DFT results

Compound & Space group & Functional & Remark & Enthalpy of formation [eV atom⁻¹] & lab value \\
\hline
Ca4Pd4ZnHg & C2/m & PET-OMat-S (machine-learned potential) & - & -0.7 & - \\
LiLaS2 & I41/amd & PET-OMat-S (machine-learned potential) & - & -1.8 & - \\
TiPdPtIn & F-43m & r²SCAN+D3(BJ)-ATM+SOC & - & -0.7 & - \\
CsAlTe2 & C2/c & DFT-PBEsol & - & -0.8 & - \\
orthorhombic InS & Pnnm & DFT-PBEsol & - & -0.5 & formation enthalpy = -138.1 kJ/mol (298.15 K) \\
HfTiGe2Te2 & P4mm & DFT-HSE06 & - & -0.7 & - \\
Sc2N & I41/amd & DFT-HSE06 & doubtful: it includes the strain energy of another functional's geometry & -1.3 & - \\
MgCoNi2C & P4/mmm & SCAN & doubtful: it includes the strain energy of another functional's geometry & -0.1 & - \\
V2Pd5Pt & I4/mmm & RPA@PBEsol & doubtful: it includes the strain energy of another functional's geometry & -0.4 & - \\
NaCu3S2 & P-3m1 & DFT-r2SCAN & - & -0.5 & - \\
Sr2Mg2SiGe & P4mm & SCAN & - & -0.5 & - \\
SiTe2 & I-42d & DFT-HSE06 & doubtful: it includes the strain energy of another functional's geometry & -0.1 & - \\
In2Ge2S7 & C2/m & DFT-PBEsol & - & -0.3 & - \\
Y4SbP2Se & P2/m & AM05 & doubtful: it includes the strain energy of another functional's geometry & -1.6 & - \\
Hf2N & P-3m1 & SCAN & doubtful: it includes the strain energy of another functional's geometry & -1.4 & - \\
TiSnPt2S7Te & Cm & MACE-MPA-0+D3(BJ) (machine-learned potential) & - & -0.6 & - \\
Pb3C2Ge & Imm2 & LAK & doubtful: it includes the strain energy of another functional's geometry & 1.2 & - \\
YPt6B2 & P6/mmm & DFT-HSE06 & doubtful: it includes the strain energy of another functional's geometry & -0.8 & - \\
La2PdGe & Amm2 & SCAN+rVV10 & doubtful: it includes the strain energy of another functional's geometry & -0.9 & - \\
NaPt2Se3 & R-3m & DFT (LDA) & - & -0.5 & - \\
Ti3Ga5 & Pmmm & MACE-MPA-0 (machine-learned potential) & - & -0.4 & - \\
Cs2SrPbBi2 & P-4m2 & SevenNet-l3i5 (machine-learned potential) & doubtful: it relaxed to a cell whose proportions differ from the given one's by over 8% & -0.6 & - \\
La5YSnSiC2 & Immm & DFT-r2SCAN & - & -0.5 & - \\
NaAgH3 & I4/mmm & PET-OMat-S (machine-learned potential) & - & 0.0 & - \\
In5AlN6 & P3m1 & PET-MAD-S 1.6 (machine-learned potential) & - & -0.3 & - \\
K4Ba4AsP3 & P-43m & DFT-PBEsol & - & -0.7 & - \\
Co4SnSi7 & P-43m & DFT-HSE06 & doubtful: it includes the strain energy of another functional's geometry & -0.2 & - \\
ordered Zr2In0.5Ga0.5 & C2/m & r²SCAN+SOC & - & -0.4 & - \\
Cu4O3 & I4_1/amd & r²SCAN+D3(BJ)-ATM & - & -0.6 & - \\
ordered In0.75Ga0.25N & P-43m & DFT-PBEsol & - & -0.1 & - \\
Lu2O2Te & P-3m1 & DFT-PBEsol & - & -2.9 & - \\
HfSnSe4 & P2/m & DFT (LDA) & - & -0.8 & - \\